Task: estimate the harmonic transition-state theory on RPBE//rev-vdW-DF2 result for the reaction Ru(cymene)(chd)* + O* → Ru(cyclo[CH2CHCHCHCHCH])(cymene)* + OH* on Ru(10-11) (chd: 1,3-cyclohexadiene, cymene: p-cymene) (remark: an adsorbate's ring lies on the surface, and has nearly left its metal).
Answer: log10(k<sub>rev</sub>/s⁻¹) at 300 °C, per site at unit coverages -18.4

Q: What does harmonic transition-state theory on r2SCAN+rVV10//rev-vdW-DF2 give for dissociation of adsorbed Al(N(CH<sub>3</sub>)<sub>2</sub>)2(EtCp) into Al(N(CH<sub>3</sub>)<sub>2</sub>)2* and EtCp* on Al/Ru-terminated RuAl(110) (remark: the same calculation in rev-vdW-DF2 missed its lab check on barriers; the slab's lower magnetic state isn't used)?
A: The log10(k<sub>rev</sub>/s⁻¹) at 300 °C, per site at unit coverages is 6.6 and the log10 of the reactive uptake coefficient per gas-surface collision at T = 300 °C is 0.0.

Q: What does harmonic transition-state theory on RPBE//rev-vdW-DF2 give for the formation of AlCl* and Cl* from AlCl<sub>2</sub>* on the Al/Co-terminated CoAl(110) slab with P preadsorbed at an areal density of 5.5 nm⁻² (lateral cell area: 0.91 nm²) (remark: may include the slab's own magnetism; the saddle has no imaginary mode on a rigid slab; the surface itself rearranges)?
A: The log10(k<sub>rev</sub>/s⁻¹) at 300 °C, per site at unit coverages is 10.9.

Q: What does harmonic transition-state theory on optB88-vdW//rev-vdW-DF2 give for the reaction Ir(EtCp)(cod)* + O* → Ir(cyclo[C(CH2CH2)CHCHCHCH])(cod)* + OH* on Ir(100) (cod: 1,5-cyclooctadiene) (remark: the same calculation in rev-vdW-DF2 missed its lab check on barriers; an adsorbate's ring lies on the surface, and has nearly left its metal; a lower path, on which other bonds change too, may exist)?
A: The log10(k<sub>rev</sub>/s⁻¹) at 300 °C, per site at unit coverages is -22.6.

Task: estimate the harmonic transition-state theory on optB88-vdW//rev-vdW-DF2 result for the dissociation of adsorbed N<sub>2</sub>H<sub>4</sub> into 2 adsorbed NH<sub>2</sub> on Mo(110) at an acac precoverage of 2.3 nm⁻² (1.75 nm² cell, acac: acetylacetonate) (remark: the same calculation in rev-vdW-DF2 missed its lab check on clean surfaces' barriers; the layer rearranges into a lower form than its reference; the layer has a lower arrangement that the search missed).
Answer: log10(k<sub>rev</sub>/s⁻¹) at 300 °C, per site at unit coverages -10.4

Task: estimate the harmonic transition-state theory on RPBE//rev-vdW-DF2 result for the reaction SiH2I2* → SiHI2* + H* on Si-terminated PtSi(011) (axes b < a < c) precovered with 6.3 I per nm² (1.58 nm² cell) (remark: the surface itself rearranges).
Answer: log10(k<sub>rev</sub>/s⁻¹) at 300 °C, per site at unit coverages 2.6

Task: estimate the harmonic transition-state theory on r2SCAN+rVV10//rev-vdW-DF2 result for the reaction TaHCp2* → TaCp2* + H* on N-terminated ε-TaN(10-11) (remark: the same calculation in rev-vdW-DF2 missed its lab check on barriers).
Answer: log10(k<sub>rev</sub>/s⁻¹) at 300 °C, per site at unit coverages 6.5

Task: estimate the harmonic transition-state theory on RPBE//rev-vdW-DF2 result for the reaction ScCp2* + AlH(CH3)2Cl* → ScHCp2* + Al(CH3)2Cl* on Al/Sc-terminated Al3Sc(111) (remark: an adsorbate's ring lies on the surface, and has nearly left its metal; the saddle is only one stage's, and another may be higher; DFT didn't follow the whole path).
Answer: log10(k<sub>rev</sub>/s⁻¹) at 300 °C, per site at unit coverages 2.8

Task: estimate the harmonic transition-state theory on RPBE//rev-vdW-DF2 result for H loss from Si<sub>3</sub>H<sub>8</sub>* to give SiH<sub>3</sub>SiH<sub>2</sub>SiH<sub>2</sub>* and H* on the Si-terminated (112) facet of tetragonal-phase WSi<sub>2</sub> already carrying 18.5 W adatoms per nm² (lateral cell area: 1.24 nm²) (remark: an adsorbate has partly split; an adsorbed state may be short-lived; the layer is metastable; no saddle, as the path falls straight to the products; may be too fast, as any rise to the separated fragments isn't counted; a reactant or product has no intact minimum; further bonds break past the saddle).
Answer: log10(k<sub>rev</sub>/s⁻¹) at 300 °C, per site at unit coverages 11.6

Q: What does harmonic transition-state theory on r2SCAN+rVV10//rev-vdW-DF2 give for Si<sub>3</sub>H<sub>8</sub>* dissociating to SiH<sub>3</sub>SiH<sub>2</sub>* + SiH<sub>3</sub>* on Ni/Si-terminated NiSi(111) carrying 0.6 preadsorbed iPr-dad per square nanometre (1.54 nm² cell, iPr-dad: 1,4-diisopropyl-1,4-diazabutadiene) (remark: the same calculation in rev-vdW-DF2 missed its lab check on clean surfaces' barriers; a lower path, on which other bonds change too, may exist)?
A: The log10(k<sub>rev</sub>/s⁻¹) at 300 °C, per site at unit coverages is -5.5 and the log₁₀ of the reaction probability per gas-surface collision at 300 °C, without blocking by the layer is -2.5.

Task: estimate the harmonic transition-state theory on r2SCAN+rVV10//rev-vdW-DF2 result for SiH<sub>3</sub>SiH<sub>2</sub>SiH<sub>2</sub>* → SiH<sub>2</sub>SiH<sub>2</sub>* + SiH<sub>3</sub>* on Co/Si-terminated CoSi<sub>2</sub>(110) (remark: the same calculation in rev-vdW-DF2 missed its lab check on barriers; the barrier may be far too high, as the path may not begin at the reactant's lowest pose; no saddle, as the path falls straight to the products).
Answer: log10(k<sub>rev</sub>/s⁻¹) at 300 °C, per site at unit coverages 0.2

Q: What does harmonic transition-state theory on optB88-vdW//rev-vdW-DF2 give for the surface reaction CH<sub>4</sub>* → CH<sub>3</sub>* + H* on CoSi (100), Co/Si-terminated, carrying 6.8 CH<sub>3</sub> per nm² beforehand (lateral cell area: 1.17 nm²) (remark: the same calculation in rev-vdW-DF2 missed its lab check on clean surfaces' barriers; the layer rearranges into a higher form than its reference, and a lower one may exist)?
A: The log10(k<sub>rev</sub>/s⁻¹) at 300 °C, per site at unit coverages is 11.0.

Task: estimate the harmonic transition-state theory on r2SCAN+rVV10//rev-vdW-DF2 result for the reaction Al(EtCp)(CH3)* → Al(EtCp)* + CH3* on Al-terminated Ni2Al3(10-11) (remark: the same calculation in rev-vdW-DF2 missed its lab check on barriers; the barrier may be too low, as DFT didn't follow the whole path).
Answer: log10(k<sub>rev</sub>/s⁻¹) at 300 °C, per site at unit coverages 5.6

Task: estimate the harmonic transition-state theory on rev-vdW-DF2 result for the reaction Al(CH3CH(CH2)CH3)2(hfac)* → Al(CH3CH(CH2)CH3)(hfac)* + CH3CH(CH2)CH3* on Al/Cu-terminated θ-CuAl2(101) (hfac: hexafluoroacetylacetonate) (remark: this method missed its lab check on barriers; the barrier may be far too high, as the top wasn't joined to the reactant; no saddle, as the path falls straight to the products; further bonds break past the saddle).
Answer: log10(k<sub>rev</sub>/s⁻¹) at 300 °C, per site at unit coverages 4.1 and log10 of the reactive uptake coefficient per gas-surface collision at T = 300 °C 0.0

Q: What does harmonic transition-state theory on rev-vdW-DF2 give for the surface reaction Si<sub>2</sub>H<sub>6</sub>(ads) + I(ads) → SiH<sub>3</sub>SiH<sub>2</sub>(ads) + HI(ads) on Si-terminated TiSi(210) (lattice parameters b < c < a) (remark: this method missed its lab check on barriers; only an estimate, as no saddle converged)?
A: The log10(k<sub>rev</sub>/s⁻¹) at 300 °C, per site at unit coverages is 9.0.

Task: estimate the harmonic transition-state theory on rev-vdW-DF2 result for *Mo(NH<sub>2</sub>)(HI)I<sub>2</sub> → *Mo(NH<sub>2</sub>)I<sub>2</sub> + *HI on β-Mo<sub>2</sub>N(001) (Mo/N-terminated) (remark: this method missed its lab check on barriers; the program warned about an electronic state).
Answer: log10(k<sub>rev</sub>/s⁻¹) at 300 °C, per site at unit coverages 7.5

Q: What does harmonic transition-state theory on rev-vdW-DF2 give for the reaction O3* → O2* + O* on Rh(211) precovered with 1.7 hfac per nm² (1.78 nm² cell, hfac: hexafluoroacetylacetonate) (remark: this method missed its lab check on clean surfaces' barriers; the layer has a lower arrangement that the search missed; the search may have missed a lower arrangement of the layer)?
A: The log10(k<sub>rev</sub>/s⁻¹) at 300 °C, per site at unit coverages is -9.2 and the log₁₀ of the reaction probability per gas-surface collision at 300 °C, without blocking by the layer is 0.0.

Task: estimate the harmonic transition-state theory on optB88-vdW//rev-vdW-DF2 result for the dissociation of SiH<sub>3</sub>Cl* into SiH<sub>2</sub>Cl* and H* on the Si-terminated C54 TiSi<sub>2</sub>(111) surface precovered with 5.9 I atoms/nm² (lateral cell area: 1.36 nm²) (remark: the same calculation in rev-vdW-DF2 missed its lab check on clean surfaces' barriers; the surface itself rearranges; the layer has a lower arrangement that the search missed; the saddle has no imaginary mode on a rigid slab; the layer rearranges into a higher form than its reference, and a lower one may exist).
Answer: log10(k<sub>rev</sub>/s⁻¹) at 300 °C, per site at unit coverages 7.7

Q: What does harmonic transition-state theory on optB88-vdW//rev-vdW-DF2 give for the reaction SiH<sub>2</sub>Cl<sub>2</sub>* → SiH<sub>2</sub>Cl* + Cl* on Si-terminated NiSi<sub>2</sub>(111) precovered with 8.7 Cl per nm² (lateral cell area: 1.15 nm²) (remark: the same calculation in rev-vdW-DF2 missed its lab check on clean surfaces' barriers; the surface itself rearranges; the layer rearranges into a higher form than its reference, and a lower one may exist; the barrier may be too high, as the path starts above the reactants' lowest state)?
A: The log10(k<sub>rev</sub>/s⁻¹) at 300 °C, per site at unit coverages is 0.4.

Task: estimate the harmonic transition-state theory on RPBE//rev-vdW-DF2 result for the reaction Al(CH3CH(CH2)CH3)(EtCp)* → Al(CH3CH(CH2)CH3)* + (EtCp)* on Al-terminated NiAl(100) (remark: no saddle, as the path falls straight to the products).
Answer: log10(k<sub>rev</sub>/s⁻¹) at 300 °C, per site at unit coverages -1.2

Q: What does harmonic transition-state theory on r2SCAN+rVV10//rev-vdW-DF2 give for dissociation of adsorbed Si<sub>3</sub>H<sub>8</sub> into adsorbed SiH<sub>3</sub>SiH<sub>2</sub> and SiH<sub>3</sub> on the Si-terminated (112) surface of tetragonal MoSi<sub>2</sub> carrying 5.6 I atoms per nm² (lateral cell area: 1.24 nm²) (remark: the same calculation in rev-vdW-DF2 missed its lab check on clean surfaces' barriers; the surface itself rearranges; the layer rearranges into a higher form than its reference, and a lower one may exist; the barrier may be far too high, as the path may not begin at the reactant's lowest pose; the search may have missed a lower arrangement of the layer; only an estimate, as no saddle converged)?
A: The log10(k<sub>rev</sub>/s⁻¹) at 300 °C, per site at unit coverages is -12.1.

Task: estimate the harmonic transition-state theory on optB88-vdW//rev-vdW-DF2 result for the reaction AlH3* → AlH2* + H* on Pt(111) (remark: the same calculation in rev-vdW-DF2 missed its lab check on barriers; a bond is so stretched that an adsorbate may be little more than its pieces).
Answer: log10(k<sub>rev</sub>/s⁻¹) at 300 °C, per site at unit coverages 9.8

Q: What does harmonic transition-state theory on RPBE//rev-vdW-DF2 give for AlH(CH<sub>3</sub>)<sub>2</sub>* → AlH(CH<sub>3</sub>)* + CH<sub>3</sub>* over IrAl(110) terminated by Al and Ir, Cl precoverage 7.8 nm⁻² (lateral cell area: 1.02 nm²) (remark: the layer rearranges into a higher form than its reference, and a lower one may exist; the saddle has no imaginary mode on a rigid slab; the surface itself rearranges; the barrier may be too low, as DFT didn't follow the whole path)?
A: The log10(k<sub>rev</sub>/s⁻¹) at 300 °C, per site at unit coverages is 4.1.

Q: What does harmonic transition-state theory on optB88-vdW//rev-vdW-DF2 give for the Si<sub>2</sub>Cl<sub>6</sub>* → SiCl<sub>2</sub>SiCl<sub>3</sub>* + Cl* elementary reaction on Si-terminated ZrSi<sub>2</sub> ((021) facet, axes c < a < b) (remark: the same calculation in rev-vdW-DF2 missed its lab check on barriers; DFT didn't follow the whole path)?
A: The log10(k<sub>rev</sub>/s⁻¹) at 300 °C, per site at unit coverages is -3.6 and the log10 of the reactive uptake coefficient per gas-surface collision at T = 300 °C is -1.6.

Task: estimate the harmonic transition-state theory on r2SCAN+rVV10//rev-vdW-DF2 result for the reaction SiN(CH3)2* → N(CH3)2* + Si* on Ru/Si-terminated CsCl-type RuSi(110) precovered with 6.2 C per nm² (lateral cell area: 0.97 nm²) (remark: the same calculation in rev-vdW-DF2 missed its lab check on clean surfaces' barriers; the surface itself rearranges; the saddle has no imaginary mode on a rigid slab; the layer rearranges into a higher form than its reference, and a lower one may exist; may include a further rebuilding of the surface; the barrier may be too low, as DFT didn't follow the whole path; the saddle is mainly another motion than the bond's breaking).
Answer: log10(k<sub>rev</sub>/s⁻¹) at 300 °C, per site at unit coverages -0.8

Q: What does harmonic transition-state theory on RPBE//rev-vdW-DF2 give for the reaction ZrCp2Cl2* + AlI2* → ZrCp2Cl* + AlClI2* on Al-terminated D023-ZrAl3(110)?
A: The log10(k<sub>rev</sub>/s⁻¹) at 300 °C, per site at unit coverages is 6.7.

Q: What does harmonic transition-state theory on r2SCAN+rVV10//rev-vdW-DF2 give for the reaction WH2Cp2* + H* → WH2(Cp)* + CpH* on W(110) (remark: the same calculation in rev-vdW-DF2 missed its lab check on barriers; the saddle is only one stage's, and another may be higher; the barrier may be far too high, as the path may not begin at the reactant's lowest pose; DFT didn't follow the whole path)?
A: The log10(k<sub>rev</sub>/s⁻¹) at 300 °C, per site at unit coverages is 1.5.

Q: What does harmonic transition-state theory on r2SCAN+rVV10//rev-vdW-DF2 give for Si<sub>2</sub>H<sub>6</sub>* → 2 SiH<sub>3</sub>* on the Si-terminated HfSi(210) surface (b < c < a) (remark: the same calculation in rev-vdW-DF2 missed its lab check on barriers)?
A: The log10(k<sub>rev</sub>/s⁻¹) at 300 °C, per site at unit coverages is 6.2 and the log10 of the reactive uptake coefficient per gas-surface collision at T = 300 °C is 0.0.